Computed values

compound, space group, method, elastic constant C44 [GPa], elastic constant C55 [GPa], elastic constant C66 [GPa]
Al2Ba3Si2, Immm, r2SCAN, 22.5, 12.4, 32.8